- (110) face of rutile TiO2 without adsorbates, etch step SOCl2(g) → Cl (on 1 Ti) + SOCl (on 1 O and 1 Ti) (SOCl2 breaking its S-Cl bond), 1.15 nm² cell: transition-state theory on ωB97M-V//r2SCAN+rVV10 (remark: not checked against measurements; sensitive to the slab's thickness) base-10 logarithm of the forward rate per unoccupied site in s⁻¹, from the gas at 1 Torr, 600 °C 2.9, log10 of the surface reaction rate constant in s⁻¹ at 25 °C, from the adsorbed state 3.7, log10 of the surface reaction rate constant in s⁻¹ at 250 °C, from the adsorbed state 7.2, log10 of the surface reaction rate constant in s⁻¹ at 600 °C, from the adsorbed state 9.1
- Cu2O(100) with 5.6 bridging OH per nm² (a model of copper's native oxide), reaction O-H* + HfCp2Cl2 → O-Hf(C5H5)Cl2* + CpH (HfCp2Cl2 = dichlorobis(cyclopentadienyl)hafnium), 1.43 nm² cell: r2SCAN+rVV10 (remark: not checked against measurements) reaction energy from the separated reactants to the adsorbed products -0.69 eV, net reaction energy with reactants and products at infinite separation -0.72 eV, annealed-surface reaction energy, separated reactants to separated products -0.94 eV
- bare germanium (001) wafer surface, 2×1 reconstructed, reaction GeH4(g) → GeH3* + H* (dissociative adsorption) at the two atoms of one dimer (bare Ge and bare Ge), 2.56 nm² cell: r2SCAN+rVV10 bond distance of the new Ge-Ge bond in the product state 2.43 Å, new H-Ge bond length in the product 1.54 Å
- corundum (Al2O3), fluorine–vacancy complex (F_O–V_O), in its lowest form at each charge: hybrid DFT (HSE06) (remark: the supercell may bias an open shell's anisotropy; not checked against measurements) CTL (0/-1) referenced to the valence band edge, cell volume changed hydrostatically by -1.5% 7.193 eV, CTL (0/-1) referenced to the valence band edge, cell volume changed hydrostatically by +1.5% 6.966 eV, (0/-1) charge transition level above the VBM at -2% biaxial strain in the (001) plane 7.128 eV, (0/-1) charge transition level above the VBM at +2% biaxial strain in the (001) plane 6.701 eV, (0/-1) charge transition level above the VBM at -1% strain under uniaxial stress along [100], most favorable defect orientation 7.088 eV, (0/-1) charge transition level above the VBM at +1% strain under uniaxial stress along [100], most favorable defect orientation 6.988 eV